First-principles data

We ran r²SCAN+rVV10 on C₁₀H₄N₄S₄ (P2₁/c) and found that its hole effective mass along the b axis is 0.72 m₀ and its hole mass along an axis tilted 17° from [101] is 0.91 m₀.

We ran r²SCAN+rVV10 on Ba₅In₄Sb₆ (Pmmn) and found that its hole effective mass along [001] is 0.41 m₀, its hole effective mass along the b axis is 0.52 m₀ and its a-axis hole effective mass is 0.63 m₀.

When Sm₃Si₆N₁₁ (P4bm) is calculated with DFT-r2SCAN, the mh* (ab plane) is 2.4 m₀ and the hole effective mass along [001] is 0.91 m₀.

We ran r²SCAN+U on CaMg14CrO16 (Pmmm) and found that its a-axis hole effective mass is 2.2 m₀.

When RbNa₃Ga₄Se₆ (C2/m) is calculated with r²SCAN+rVV10, the effective hole mass along a direction tilted 8° from the normal to the a–b plane is 0.33 m₀, the hole effective mass along the b axis is 1.5 m₀ and the effective hole mass along a direction 8° from the a axis is 2.6 m₀.

We ran r²SCAN+rVV10 on montroydite (HgO) (Pnma) and found that its hole effective mass along the b axis is 0.68 m₀, its a-axis hole effective mass is 1.4 m₀ and its hole effective mass along [001] is 5.7 m₀.

When KMnVS₃ (Cmcm) is calculated with DFT-r2SCAN, the hole effective mass along [001] is 0.18 m₀ and the a-axis hole effective mass is 0.45 m₀.

When PrSmO₂Cl₂ (P4mm) is calculated with DFT-r2SCAN, the mh* (ab plane) is 1.8 m₀ and the hole effective mass along [001] is 7.2 m₀.

We ran DFT-r2SCAN on SrTe₂F₁₁ (Ibam) and found that its hole effective mass along the b axis is 3.1 m₀ and its a-axis hole effective mass is 4.2 m₀.

We ran r²SCAN+rVV10 on C₈H₉NO₆ (Pc) and found that its hole effective mass along the b axis is 2.0 m₀ and its a-axis hole effective mass is 3.8 m₀.

When Eu₄B₄O₁₁F₂ (C2/c) is calculated with DFT-r2SCAN, the hole effective mass along [001] is 4.1 m₀, the hole effective mass along the b axis is 11 m₀ and the a-axis hole effective mass is 18 m₀.

We ran r²SCAN+rVV10 on SrCaMgCl₆ (P3̄1c) and found that its mh* (ab plane) is 18 m₀ and its hole effective mass along [001] is 1.4 m₀.

We ran r²SCAN+rVV10 on PaOBr (R3̄m) and found that its mh* (ab plane) is 8.7 m₀.

We ran r²SCAN+rVV10 on C18H22N4O8 (P-1) and found that its effective hole mass along a direction tilted 16° from the normal to the a–b plane is 2.9 m₀ and its effective mass of holes at 15° to the b-axis is 20 m₀.

When C-type chromium metaphosphate is calculated with r²SCAN+U, the valence-band hole effective mass at an angle of 8° to the reciprocal axis a* is 2.5 m₀.

When Ni₃Cr₁₀O₁₈ (P3̄) is calculated with r²SCAN+U, the mh* (ab plane) is 14 m₀.